Computed values

At the transition-state theory on optB88-vdW//r2SCAN+rVV10 (no better than guessing on published processes) level, the initial uptake of bis(ethylcyclopentadienyl)ruthenium after the inhibitor hexanethiol (100 Pa; a full layer wherever it stays) on bare Cu(111) versus methylated amorphous SiO<sub>2</sub> (a model of SiOCH), with 2.8 Si-CH<sub>3</sub> and 1.4 OH per nm² (precursor at 10 Pa) (remark: r2SCAN+rVV10 missed its lab check on sticking probabilities; first steps on ideal surfaces, not a film's selectivity; one patch of a glass that a learned potential made; the limits are for a further step that takes 1 s or no time; the slab may have a lower form; this approach missed its lab check on selectivity; uptake on Cu(111) is rough; uptake on SiOCH may be too high) shows a lower limit of log10 of the uptake rate on Cu(111) over that on SiOCH (150 °C) of -50.2 and a upper limit of log10 of the uptake rate on Cu(111) over that on SiOCH (150 °C) of -46.6.